DFT results

compound; symmetry; case; method; remark; result; observed
tetragonal ordered MgSn0.5Si0.5N2; I-4, No. 82; (001)-plane biaxial strain: -3%; PBEsol; -; "hole effective mass (harmonic mean over directions) 1.311 mₑ; total energy per atom referenced to zero strain 11.35 meV atom⁻¹; average in-plane stress (tensile positive) -5.133 GPa"; -
orthorhombic zirconium disulfide (ZrS2); Pca21, No. 29; uniaxial [100] strain of +1.5%, laterally clamped; rev-vdW-DF2; -; hole effective mass (harmonic mean over directions) 0.357 mₑ; -
NaCdBO3; C2/c; -; r2SCAN; -; hole effective mass (harmonic mean over directions) 1.604 mₑ; -
tetragonal titanium dioxide (TiO2); P42/nmc, No. 137; -; AM05; doubtful; hole effective mass (harmonic mean over directions) 1.561 mₑ; TiO2 (anatase, I41/amd): hole mass = 0.8 m_e
alpha-Si3N4; P31c; +2.4% uniaxial strain along [0001], other dimensions held; LDA; -; hole effective mass (harmonic mean over directions) 1.500 mₑ; -
orthorhombic ordered Cd0.25Zn0.75S; Amm2, No. 38; -; PBE; -; hole effective mass (harmonic mean over directions) 0.367 mₑ; -
monoclinic In2Cd3SnO8; Cm, No. 8; -; r2SCAN; -; hole effective mass (harmonic mean over directions) 4.671 mₑ; -
Cs2SnGeBr6; P4/m; +1.6% biaxial strain in the (100) plane; PBE; -; hole effective mass (harmonic mean over directions) 0.049 mₑ; -
BeBrCl; Pbam; -3% uniaxial strain along [001]; r2SCAN+rVV10; -; "hole effective mass (harmonic mean over directions) 2.153 mₑ; total energy per atom referenced to zero strain 4.345 meV atom⁻¹; uniaxial stress (tension positive) -1.792 GPa"; -
orthorhombic Pb2TiSnO6; Pmm2, No. 25; (100)-plane biaxial strain: -1.5%; PBE; -; "hole effective mass (harmonic mean over directions) 0.572 mₑ; total energy per atom referenced to zero strain 3.857 meV atom⁻¹; average in-plane stress (tensile positive) -2.837 GPa"; -
tetragonal Sc2AgCuCl8; P-4, No. 81; -; PBE; -; hole effective mass (harmonic mean over directions) 5.545 mₑ; -
InBNP; R3m; -; r2SCAN+D3(BJ); -; hole effective mass (harmonic mean over directions) 0.249 mₑ; -
monoclinic MgGeO2; C2/m, No. 12; -; PBE; -; hole effective mass (harmonic mean over directions) 1.451 mₑ; -
rhombohedral AgTaS3; R3c, No. 161; -; PBE; -; "hole effective mass (harmonic mean over directions) 0.893 mₑ; arithmetic mean of the Voigt and Reuss shear moduli 18.23 GPa; Young's modulus (Voigt–Reuss–Hill average) 50.21 GPa; C11 109.9 GPa; C12 65.52 GPa"; -
tetragonal ordered W0.75Mo0.25O3; P4, No. 75; -3% biaxial strain parallel to (001), zero out-of-plane strain; r2SCAN+rVV10; -; "hole effective mass (harmonic mean over directions) 0.946 mₑ; total energy per atom referenced to zero strain 20.15 meV atom⁻¹; average in-plane stress (tensile positive) -9.124 GPa"; -
VReS4; -; 2D form; r2SCAN; -; hole effective mass (harmonic mean over directions) 2.743 mₑ; -
monoclinic ScB7N8; Cm, No. 8; -; PBE+D3(BJ); doubtful; hole effective mass (harmonic mean over directions) 1.507 mₑ; -
monoclinic LaYTa2O8; C2, No. 5; -; r2SCAN; -; "hole effective mass (harmonic mean over directions) 1.962 mₑ; arithmetic mean of the Voigt and Reuss shear moduli 67.60 GPa; Young's modulus (Voigt–Reuss–Hill average) 176.3 GPa; Poisson's ratio νH in the Hill approximation 0.304; polycrystalline longitudinal elastic wave velocity vl 5.617 km s⁻¹"; -
MoCrS4; P-6m2; -; r2SCAN+rVV10; doubtful: the gap is so narrow that the bands may be inverted; hole effective mass (harmonic mean over directions) 1.129 mₑ; -
sinoite (disilicon dinitride oxide); -; ε_[100] = -1.2%, uniaxial; GLLB-SC; -; hole effective mass (harmonic mean over directions) 3.114 mₑ; -
zinc blende gallium arsenide; -; -3% biaxial strain parallel to (001), zero out-of-plane strain; PBEsol; -; "hole effective mass (harmonic mean over directions) 0.103 mₑ; total energy per atom referenced to zero strain 21.61 meV atom⁻¹; average in-plane stress (tensile positive) -5.340 GPa"; unstrained GaAs (F-43m): hole mass = 0.51 m_e (300 K)
monoclinic ordered YGa1.5Al1.5N4; Pm, No. 6; -; PBE; -; hole effective mass (harmonic mean over directions) 1.757 mₑ; -
ordered Sn0.5Ge0.5Bi2Te4; -; 2D form, both in-plane lattice constants changed by +1.2%; r2SCAN; doubtful; hole effective mass (harmonic mean over directions) 0.658 mₑ; -
orthorhombic CsYHgSe3; Cmcm, No. 63; -; TASK; -; hole effective mass (harmonic mean over directions) 0.608 mₑ; -